Y3PbC (Pm-3m), -0.8% biaxial strain in the (110) plane; hybrid DFT (HSE06); DOS within ~0.2 eV of E<sub>F</sub>: 0.373 states/eV per atom
SrYMg4Pd2 (Amm2); mBEEF; DOS within ~0.2 eV of E<sub>F</sub>: 0.585 states/eV per atom
Hf3Mo2C2N3 (R3m), at 7.5 GPa; DFT (LDA); DOS within ~0.2 eV of E<sub>F</sub>: 0.395 states/eV per atom
Hf<sub>3</sub>Pd<sub>2</sub>Al<sub>3</sub> (No. 189); LDA (VWN); DOS within ~0.2 eV of E<sub>F</sub>: 0.579 states/eV per atom
CdZn<sub>2</sub>Bi<sub>2</sub> (No. 164); HSE12s; DOS within ~0.2 eV of E<sub>F</sub>: 0.241 states/eV per atom
Ta<sub>2</sub>NbRu<sub>3</sub> (No. 123), at 10 gigapascals; DFT (PBEsol); DOS within ~0.2 eV of E<sub>F</sub>: 0.792 states/eV per atom
NiWAs<sub>2</sub> (No. 194), in the NiWP<sub>2</sub> lattice; mBEEF; DOS within ~0.2 eV of E<sub>F</sub>: 0.233 states/eV per atom
Mg<sub>7</sub>Sn (No. 187); hybrid DFT (HSE06) (remark: doubtful: the k-mesh, or the interpolation on it, may be too coarse); DOS within ~0.2 eV of E<sub>F</sub>: 0.358 states/eV per atom